Relaxed structures from a DFT study of Pt on Si's site at the 90° Shockley partial in Si (Fd-3m)

They can include metastable forms and reference structures, such as a clean host or a free molecule. Learned potentials proposed many of the starting structures, and made any amorphous part.

The defect in the dipole's cell (PtSi575), relaxed in r2SCAN:
576
Lattice="18.8433 -18.9121 -0.0004 21.0148 18.9121 -0.0003 0 0 15.3992" pbc="T T T"
Si 23.087 -12.99 0.047
Si 18.679 -12.199 0.046
Si 25.258 -12.155 0.036
Si 11.915 -9.891 0.037
Si 18.643 -9.84 -0.001
Si 14.159 -9.072 0.004
Si 9.704 -5.798 0.049
Si 30.677 5.674 0.021
Si 28.487 9.846 0.031
Si 15.169 12.172 0.036
Si 21.752 12.212 0.041
Si 17.343 13.003 0.044
Si 23.968 12.998 0.05
Si 21.017 -16.152 0.111
Si 16.588 -15.347 0.107
Si 16.466 -12.988 0.058
Si 7.473 -6.664 0.054
Si 9.695 -3.379 0.07
Si 31.78 -2.885 0.137
Si 5.069 -2.752 0.113
Si 35.401 2.758 0.139
Si 8.648 2.897 0.13
Si 4.347 3.569 0.106
Si 32.92 6.592 0.063
Si 17.248 15.357 0.107
Si 23.872 15.358 0.098
Si 19.426 16.16 0.11
Si 37.963 -0.395 0.205
Si 2.487 0.402 0.203
Pt 30.647 3.294 0.193
Si 4.743 -0.395 0.267
Si 35.713 0.402 0.277
Si 9.091 0.618 0.534
Si 31.343 -0.611 0.558
Si 29.058 -0.586 1.399
Si 11.36 0.627 1.422
Si 15.74 -0.398 1.685
Si 22.411 -0.384 1.743
Si 18.002 0.394 1.746
Si 24.673 0.411 1.677
Si 26.37 -5.914 1.835
Si 26.431 -3.575 1.791
Si 13.146 -3.481 1.822
Si 19.9 -3.54 1.82
Si 28.641 -2.873 1.769
Si 15.446 -2.745 1.815
Si 22.135 -2.732 1.807
Si 18.276 2.745 1.809
Si 24.947 2.755 1.805
Si 11.775 2.91 1.782
Si 27.242 3.49 1.785
Si 13.988 3.598 1.797
Si 20.509 3.552 1.819
Si 14.05 5.937 1.838
Si 15.3 -9.84 1.934
Si 21.95 -9.841 1.917
Si 28.52 -9.793 1.861
Si 17.53 -9.053 1.919
Si 24.145 -9.032 1.904
Si 30.738 -6.78 1.855
Si 17.561 -6.691 1.874
Si 24.166 -6.687 1.86
Si 13.082 -5.864 1.879
Si 19.793 -5.898 1.862
Si 20.622 5.911 1.86
Si 27.312 5.86 1.872
Si 29.584 6.577 1.944
Si 16.255 6.706 1.86
Si 22.854 6.702 1.869
Si 9.686 6.802 1.857
Si 29.611 9.005 1.942
Si 16.278 9.051 1.904
Si 22.892 9.065 1.914
Si 11.903 9.815 1.861
Si 25.124 9.848 1.927
Si 18.474 9.856 1.914
Si 17.715 -16.143 2.045
Si 19.908 -15.348 2.03
Si 13.108 -13.028 1.995
Si 19.793 -12.992 1.978
Si 15.328 -12.207 1.976
Si 21.989 -12.196 1.966
Si 10.812 -9.047 1.959
Si 10.825 -6.635 1.959
Si 32.919 -5.98 1.968
Si 6.317 -5.893 1.984
Si 32.864 -3.65 2.045
Si 6.246 -3.519 2.025
Si 34.996 -2.764 2.044
Si 8.467 -2.654 2.031
Si 32.123 2.691 1.967
Si 5.442 2.767 2.042
Si 7.569 3.662 2.042
Si 7.508 5.994 1.967
Si 18.441 12.211 1.964
Si 25.104 12.217 1.969
Si 20.639 13.003 1.973
Si 20.538 15.357 2.026
Si 22.735 16.151 2.032
Si 1.419 -0.4 2.123
Si 39.028 0.409 2.126
Si 34.299 3.522 2.093
Si 34.646 -0.418 2.222
Si 5.809 0.419 2.216
Si 8.088 -0.315 2.393
Si 32.386 0.342 2.392
Si 12.372 -0.308 3.416
Si 28.053 0.328 3.4
Si 25.757 -0.386 3.576
Si 14.665 0.404 3.585
Si 29.649 -3.727 3.72
Si 16.551 -3.54 3.746
Si 23.205 -3.523 3.736
Si 18.812 -2.75 3.741
Si 12.024 -2.652 3.739
Si 25.427 -2.73 3.709
Si 19.08 -0.399 3.676
Si 21.335 0.41 3.675
Si 14.992 2.749 3.714
Si 28.41 2.67 3.689
Si 21.597 2.762 3.74
Si 17.213 3.54 3.738
Si 23.856 3.551 3.74
Si 10.771 3.759 3.732
Si 18.643 -9.838 3.85
Si 25.228 -9.819 3.834
Si 20.857 -9.044 3.837
Si 27.424 -9.041 3.787
Si 14.198 -6.672 3.809
Si 20.887 -6.686 3.792
Si 27.427 -6.719 3.765
Si 29.645 -6.035 3.765
Si 16.452 -5.903 3.794
Si 23.101 -5.88 3.78
Si 30.758 3.374 3.847
Si 17.318 5.898 3.78
Si 23.961 5.912 3.788
Si 10.778 6.064 3.77
Si 12.995 6.744 3.767
Si 19.532 6.702 3.79
Si 26.214 6.678 3.804
Si 12.999 9.064 3.788
Si 19.566 9.06 3.835
Si 26.249 9.055 3.846
Si 15.196 9.838 3.835
Si 21.782 9.852 3.845
Si 16.467 -12.987 3.91
Si 23.087 -12.99 3.898
Si 18.68 -12.198 3.897
Si 25.258 -12.154 3.886
Si 11.932 -9.858 3.886
Si 14.17 -9.052 3.853
Si 7.477 -6.672 3.897
Si 9.705 -5.799 3.897
Si 9.696 -3.38 3.918
Si 30.725 5.782 3.886
Si 32.955 6.657 3.904
Si 28.496 9.834 3.875
Si 15.169 12.172 3.888
Si 21.752 12.212 3.892
Si 17.342 13.002 3.896
Si 23.968 12.998 3.9
Si 23.872 15.357 3.949
Si 21.017 -16.152 3.966
Si 16.609 -15.343 3.979
Si 31.778 -2.874 3.974
Si 5.07 -2.752 3.963
Si 35.435 2.754 4.017
Si 8.647 2.896 3.979
Si 4.348 3.569 3.958
Si 17.248 15.354 3.96
Si 19.425 16.159 3.961
Si 4.744 -0.395 4.118
Si 37.961 -0.397 4.059
Si 2.488 0.402 4.055
Si 35.71 0.395 4.128
Si 31.348 -0.59 4.378
Si 9.09 0.617 4.384
Si 29.071 -0.602 5.259
Si 11.359 0.627 5.271
Si 15.741 -0.397 5.535
Si 24.679 0.41 5.526
Si 26.437 -3.575 5.643
Si 28.652 -2.884 5.624
Si 22.415 -0.382 5.592
Si 18.003 0.395 5.595
Si 24.979 2.754 5.649
Si 11.773 2.91 5.63
Si 27.288 3.483 5.641
Si 13.985 3.598 5.646
Si 28.52 -9.792 5.71
Si 30.736 -6.777 5.703
Si 17.561 -6.691 5.724
Si 24.168 -6.687 5.71
Si 13.085 -5.858 5.729
Si 19.793 -5.898 5.713
Si 26.373 -5.914 5.686
Si 13.148 -3.477 5.672
Si 19.901 -3.539 5.67
Si 15.448 -2.743 5.664
Si 22.137 -2.731 5.657
Si 18.278 2.745 5.658
Si 20.512 3.552 5.668
Si 14.048 5.938 5.688
Si 20.623 5.911 5.71
Si 27.338 5.862 5.717
Si 16.253 6.707 5.71
Si 22.857 6.702 5.718
Si 9.686 6.803 5.707
Si 11.902 9.818 5.709
Si 13.096 -13.019 5.84
Si 19.793 -12.991 5.829
Si 15.322 -12.21 5.826
Si 21.989 -12.194 5.816
Si 15.297 -9.84 5.783
Si 21.951 -9.84 5.767
Si 17.528 -9.054 5.769
Si 10.815 -9.033 5.81
Si 24.146 -9.031 5.754
Si 10.828 -6.628 5.811
Si 32.914 -5.972 5.815
Si 6.32 -5.897 5.831
Si 7.509 5.994 5.817
Si 29.599 6.617 5.8
Si 29.612 9.022 5.805
Si 16.277 9.051 5.755
Si 22.894 9.064 5.764
Si 25.127 9.848 5.776
Si 18.473 9.857 5.764
Si 18.44 12.21 5.815
Si 25.105 12.217 5.818
Si 20.638 13.004 5.823
Si 17.726 -16.141 5.908
Si 19.916 -15.346 5.89
Si 32.855 -3.638 5.892
Si 6.248 -3.522 5.872
Si 34.988 -2.757 5.893
Si 8.467 -2.655 5.881
Si 31.971 2.659 5.867
Si 5.443 2.767 5.894
Si 34.194 3.522 5.888
Si 7.57 3.662 5.893
Si 20.537 15.359 5.878
Si 22.735 16.152 5.882
Si 1.419 -0.401 5.974
Si 39.028 0.409 5.977
Si 34.629 -0.411 6.071
Si 5.809 0.419 6.066
Si 8.089 -0.315 6.244
Si 32.349 0.329 6.247
Si 12.372 -0.307 7.266
Si 28.051 0.322 7.257
Si 25.755 -0.389 7.428
Si 14.664 0.405 7.434
Si 19.081 -0.399 7.525
Si 21.336 0.411 7.523
Si 27.424 -9.042 7.638
Si 20.886 -6.688 7.642
Si 27.427 -6.721 7.616
Si 29.645 -6.04 7.618
Si 16.452 -5.903 7.644
Si 23.101 -5.882 7.63
Si 29.652 -3.735 7.578
Si 16.551 -3.54 7.595
Si 23.205 -3.525 7.586
Si 18.813 -2.75 7.591
Si 25.427 -2.733 7.56
Si 12.024 -2.65 7.589
Si 14.988 2.749 7.562
Si 28.398 2.663 7.574
Si 21.606 2.762 7.584
Si 17.207 3.541 7.582
Si 23.872 3.549 7.581
Si 10.773 3.759 7.582
Si 17.317 5.898 7.628
Si 23.967 5.912 7.635
Si 10.778 6.065 7.62
Si 12.995 6.746 7.618
Si 19.53 6.703 7.637
Si 26.223 6.675 7.647
Si 12.998 9.068 7.638
Si 23.088 -12.99 7.748
Si 18.674 -12.202 7.746
Si 25.259 -12.154 7.736
Si 11.93 -9.855 7.736
Si 18.64 -9.841 7.7
Si 25.228 -9.82 7.684
Si 14.169 -9.051 7.703
Si 20.855 -9.046 7.687
Si 14.198 -6.67 7.659
Si 9.706 -5.794 7.748
Si 30.718 5.792 7.745
Si 19.566 9.062 7.683
Si 26.253 9.055 7.694
Si 15.194 9.843 7.684
Si 28.494 9.85 7.729
Si 21.781 9.854 7.692
Si 15.165 12.179 7.736
Si 21.752 12.213 7.741
Si 17.34 13.005 7.746
Si 23.968 13 7.748
Si 21.023 -16.152 7.82
Si 16.558 -15.349 7.811
Si 16.458 -12.99 7.758
Si 7.476 -6.663 7.752
Si 9.697 -3.377 7.769
Si 31.778 -2.875 7.833
Si 5.071 -2.754 7.813
Si 35.358 2.757 7.835
Si 8.649 2.896 7.829
Si 30.73 3.38 7.775
Si 4.352 3.57 7.811
Si 32.95 6.659 7.758
Si 17.242 15.357 7.808
Si 23.872 15.359 7.798
Si 19.419 16.163 7.809
Si 37.949 -0.392 7.906
Si 2.489 0.402 7.906
Si 4.745 -0.396 7.968
Si 35.691 0.403 7.975
Si 31.336 -0.596 8.24
Si 9.091 0.617 8.234
Si 29.061 -0.606 9.117
Si 11.361 0.627 9.122
Si 15.74 -0.397 9.383
Si 22.413 -0.383 9.441
Si 18.001 0.395 9.443
Si 24.675 0.409 9.378
Si 26.372 -5.917 9.537
Si 26.434 -3.578 9.495
Si 13.147 -3.477 9.522
Si 19.9 -3.54 9.519
Si 28.649 -2.888 9.478
Si 15.447 -2.743 9.514
Si 22.137 -2.732 9.507
Si 18.271 2.745 9.5
Si 24.966 2.754 9.504
Si 11.775 2.91 9.481
Si 27.271 3.486 9.51
Si 13.987 3.598 9.496
Si 20.501 3.553 9.503
Si 14.049 5.938 9.537
Si 15.295 -9.841 9.634
Si 21.949 -9.842 9.617
Si 28.521 -9.791 9.561
Si 17.526 -9.056 9.619
Si 24.145 -9.033 9.604
Si 30.736 -6.775 9.557
Si 17.56 -6.692 9.574
Si 24.166 -6.689 9.56
Si 13.084 -5.859 9.58
Si 19.792 -5.899 9.562
Si 20.621 5.912 9.555
Si 27.331 5.865 9.57
Si 16.254 6.707 9.559
Si 22.853 6.705 9.561
Si 9.687 6.803 9.557
Si 16.277 9.052 9.602
Si 22.892 9.067 9.61
Si 11.902 9.819 9.562
Si 18.473 9.858 9.614
Si 25.124 9.851 9.62
Si 17.697 -16.142 9.743
Si 19.896 -15.349 9.731
Si 13.09 -13.018 9.694
Si 19.79 -12.993 9.677
Si 15.318 -12.212 9.677
Si 21.987 -12.197 9.666
Si 10.814 -9.033 9.663
Si 10.827 -6.628 9.662
Si 32.915 -5.97 9.669
Si 6.319 -5.893 9.683
Si 32.855 -3.637 9.749
Si 6.248 -3.519 9.725
Si 34.988 -2.755 9.744
Si 8.468 -2.654 9.732
Si 5.448 2.767 9.744
Si 7.574 3.663 9.743
Si 7.51 5.995 9.667
Si 29.592 6.622 9.658
Si 29.608 9.026 9.657
Si 18.439 12.213 9.664
Si 25.105 12.22 9.666
Si 20.637 13.005 9.672
Si 20.534 15.361 9.726
Si 22.732 16.153 9.731
Si 1.413 -0.399 9.823
Si 39.019 0.41 9.825
Si 31.954 2.665 9.779
Si 34.177 3.523 9.75
Si 34.622 -0.409 9.923
Si 5.812 0.419 9.916
Si 8.091 -0.315 10.094
Si 32.341 0.328 10.107
Si 12.372 -0.308 11.117
Si 28.044 0.324 11.112
Si 25.75 -0.39 11.28
Si 14.665 0.404 11.284
Si 29.654 -3.723 11.434
Si 16.549 -3.542 11.445
Si 23.202 -3.526 11.436
Si 18.81 -2.752 11.44
Si 12.024 -2.651 11.44
Si 25.425 -2.733 11.411
Si 19.077 -0.4 11.374
Si 21.331 0.409 11.371
Si 14.993 2.749 11.413
Si 28.376 2.667 11.443
Si 21.576 2.763 11.422
Si 17.213 3.54 11.434
Si 23.822 3.555 11.411
Si 10.774 3.759 11.433
Si 18.639 -9.843 11.549
Si 25.229 -9.818 11.534
Si 20.854 -9.047 11.536
Si 27.425 -9.039 11.488
Si 14.197 -6.673 11.509
Si 20.885 -6.688 11.492
Si 27.429 -6.717 11.467
Si 29.647 -6.033 11.472
Si 16.451 -5.905 11.493
Si 23.099 -5.882 11.48
Si 17.318 5.898 11.478
Si 23.953 5.916 11.48
Si 10.779 6.065 11.47
Si 12.996 6.744 11.467
Si 19.532 6.702 11.487
Si 26.205 6.688 11.489
Si 13 9.065 11.487
Si 19.567 9.06 11.532
Si 26.245 9.064 11.54
Si 15.197 9.84 11.533
Si 21.782 9.853 11.542
Si 16.458 -12.991 11.608
Si 23.088 -12.989 11.596
Si 18.674 -12.203 11.596
Si 25.259 -12.153 11.586
Si 11.929 -9.859 11.588
Si 14.167 -9.054 11.554
Si 7.474 -6.665 11.604
Si 9.705 -5.798 11.6
Si 9.696 -3.38 11.621
Si 30.708 5.794 11.602
Si 32.945 6.654 11.615
Si 28.49 9.846 11.581
Si 15.168 12.174 11.586
Si 21.752 12.213 11.589
Si 17.34 13.008 11.597
Si 23.968 12.999 11.598
Si 23.872 15.358 11.647
Si 21.016 -16.151 11.66
Si 16.558 -15.35 11.663
Si 31.781 -2.862 11.69
Si 5.069 -2.752 11.662
Si 35.358 2.753 11.685
Si 8.65 2.897 11.68
Si 30.71 3.388 11.7
Si 4.348 3.569 11.655
Si 17.241 15.361 11.661
Si 19.42 16.163 11.661
Si 4.744 -0.395 11.816
Si 37.948 -0.392 11.757
Si 2.488 0.403 11.752
Si 35.689 0.401 11.827
Si 31.337 -0.576 12.106
Si 9.092 0.617 12.084
Si 29.058 -0.591 12.977
Si 11.361 0.627 12.972
Si 15.74 -0.398 13.234
Si 24.663 0.407 13.226
Si 26.434 -3.574 13.346
Si 28.647 -2.879 13.333
Si 22.405 -0.387 13.292
Si 18.002 0.394 13.294
Si 24.892 2.755 13.326
Si 11.776 2.91 13.332
Si 27.155 3.496 13.316
Si 13.989 3.598 13.347
Si 28.52 -9.793 13.41
Si 30.738 -6.779 13.406
Si 17.558 -6.694 13.424
Si 24.166 -6.687 13.41
Si 13.081 -5.865 13.43
Si 19.791 -5.901 13.412
Si 26.371 -5.914 13.388
Si 13.146 -3.481 13.373
Si 19.897 -3.542 13.369
Si 15.446 -2.745 13.364
Si 22.132 -2.735 13.356
Si 18.275 2.745 13.356
Si 20.508 3.552 13.363
Si 14.051 5.937 13.387
Si 20.621 5.911 13.407
Si 27.3 5.869 13.407
Si 16.255 6.706 13.409
Si 22.853 6.703 13.415
Si 9.686 6.802 13.407
Si 11.903 9.816 13.41
Si 13.094 -13.028 13.546
Si 19.792 -12.992 13.526
Si 15.321 -12.214 13.527
Si 21.989 -12.196 13.515
Si 15.295 -9.845 13.483
Si 21.95 -9.841 13.466
Si 17.526 -9.057 13.469
Si 10.808 -9.048 13.515
Si 24.145 -9.032 13.454
Si 10.825 -6.636 13.514
Si 32.917 -5.976 13.516
Si 6.317 -5.893 13.533
Si 7.509 5.994 13.517
Si 29.57 6.599 13.514
Si 29.601 9.017 13.512
Si 16.279 9.05 13.452
Si 22.891 9.066 13.462
Si 25.123 9.85 13.474
Si 18.475 9.856 13.463
Si 18.441 12.21 13.512
Si 25.103 12.219 13.517
Si 20.639 13.004 13.521
Si 17.712 -16.142 13.586
Si 19.906 -15.348 13.576
Si 32.858 -3.645 13.597
Si 6.246 -3.519 13.574
Si 34.985 -2.751 13.598
Si 8.467 -2.654 13.581
Si 5.443 2.767 13.591
Si 34.189 3.513 13.615
Si 7.57 3.662 13.591
Si 20.537 15.359 13.574
Si 22.734 16.152 13.58
Si 1.418 -0.4 13.67
Si 39.027 0.41 13.672
Si 31.947 2.705 13.729
Si 34.623 -0.398 13.783
Si 5.809 0.419 13.765
Si 8.089 -0.315 13.943
Si 32.337 0.339 13.987
Si 28.056 0.391 14.95
Si 12.372 -0.308 14.966
Si 25.762 -0.37 15.126
Si 14.665 0.404 15.135
Si 19.077 -0.401 15.226
Si 21.332 0.409 15.224
Si 28.337 2.786 15.185
Si 27.423 -9.043 15.337
Si 20.888 -6.685 15.342
Si 27.426 -6.722 15.316
Si 29.644 -6.042 15.319
Si 16.447 -5.911 15.343
Si 23.102 -5.878 15.329
Si 29.651 -3.736 15.28
Si 16.547 -3.545 15.295
Si 23.205 -3.52 15.285
Si 18.809 -2.753 15.291
Si 12.023 -2.652 15.289
Si 25.427 -2.719 15.258
Si 14.993 2.749 15.263
Si 21.589 2.762 15.288
Si 17.213 3.54 15.286
Si 23.844 3.552 15.286
Si 10.773 3.759 15.282
Si 17.318 5.897 15.329
Si 23.955 5.913 15.336
Si 10.779 6.065 15.32
Si 12.996 6.744 15.317
Si 19.532 6.701 15.339
Si 26.208 6.679 15.348
Si 13 9.065 15.337
Si 25.227 -9.82 15.383
Si 20.858 -9.044 15.386
Si 14.19 -6.684 15.359
Si 19.567 9.06 15.383
Si 26.244 9.057 15.394
Si 15.197 9.838 15.383
Si 21.782 9.852 15.393
